Simulation summary

PBE+D3(BJ) run on ZrNbMo4S12 in Cm finished: mean Nb–neighbor distance (6 nearest neighbors) = 2.454 Å, mean Zr–neighbor distance (6 nearest neighbors) = 2.530 Å
PBE+D3(BJ) run on ordered Ta0.5Nb0.5Cl4 in C2, #5 finished: mean Nb–neighbor distance (6 nearest neighbors) = 2.427 Å, mean Ta–neighbor distance (6 nearest neighbors) = 2.414 Å
r²SCAN run on Ta2Nb2AsP3 in Cm, #8 finished: mean Nb–neighbor distance (6 nearest neighbors) = 2.558 Å, mean Ta–neighbor distance (6 nearest neighbors) = 2.559 Å
PBEsol run on NbWTi2O8 in Immm finished: mean Nb–neighbor distance (6 nearest neighbors) = 2.032 Å
PBE+D3(BJ) run on NbSSe in Cm, #8 finished: mean Nb–neighbor distance (6 nearest neighbors) = 2.530 Å
PBEsol run on NbSbO5 in Cmc21 finished: mean Nb–neighbor distance (6 nearest neighbors) = 2.002 Å
PBE run on LaYNb2O8 in P2, #3 finished: mean Nb–neighbor distance (6 nearest neighbors) = 2.048 Å
PBE+D3(BJ) run on TaNbW2S8 in P1 finished: mean Nb–neighbor distance (6 nearest neighbors) = 2.451 Å
PBEsol run on SrHfNb2O8 in Cm, #8 finished: mean Nb–neighbor distance (6 nearest neighbors) = 1.994 Å
PBEsol run on Hf4Ta3NbRe4 in P2/m finished: mean Nb–neighbor distance (6 nearest neighbors) = 2.691 Å, mean Ta–neighbor distance (6 nearest neighbors) = 2.691 Å